Simulation summary

ThFe6Ni6 (P4/nmm)
functional: DFT (r2SCAN)
density: 9.19 g/cm3
decomposition energy (negative if stable): 51 meV/atom
E_coh per atom: 4.90 eV per atom
total density of states (TDOS) at EF: 0.71 per eV per atom

GaZrO3 (P21/c), no spin
functional: DFT (r2SCAN)
density: 5.54 g/cm3
E_coh per atom: 6.34 eV per atom

Co-Ir-Ga compound Co4IrGa8 (P4/mmm)
functional: DFT (r2SCAN)
density: 8.89 g/cm3
decomposition energy (negative if stable): 42 meV/atom
E_coh per atom: 3.98 eV per atom
total density of states (TDOS) at EF: 0.40 per eV per atom

CoIr2S5 (cobalt iridium sulfide) (C2/c)
functional: r2SCAN+rVV10
density: 7.82 g/cm3
decomposition energy (negative if stable): 104 meV/atom
E_coh per atom: 4.88 eV per atom
total density of states (TDOS) at EF: 0.19 per eV per atom

Mg-Mo compound Mg3Mo (P4/nmm)
functional: DFT (r2SCAN)
density: 3.37 g/cm3
decomposition energy (negative if stable): 28 meV/atom
E_coh per atom: 2.66 eV per atom
total density of states (TDOS) at EF: 0.48 per eV per atom

BeGeN2 (Pmc21)
functional: DFT (r2SCAN)
density: 4.96 g/cm3
E_coh per atom: 5.08 eV per atom

CsHgS (Cmmm)
functional: DFT (r2SCAN)
density: 4.56 g/cm3
decomposition energy (negative if stable): 84 meV/atom
E_coh per atom: 2.15 eV per atom

V5Mn4C2 (vanadium manganese carbide) (I4/mmm)
functional: DFT (PBEsol)
density: 7.16 g/cm3
decomposition energy (negative if stable): 42 meV/atom
total density of states (TDOS) at EF: 0.57 per eV per atom